Calculated properties

PBEsol+DMFT at 600 K, paramagnetic gives As2 Co7 O12 (space group Imma, #74) a largest instantaneous local moment along one axis by DMFT of 2.90 μB, a paramagnet's largest lasting local moment along one axis by DMFT of 2.88 μB and a gap of the paramagnet by DMFT of 2.7 eV.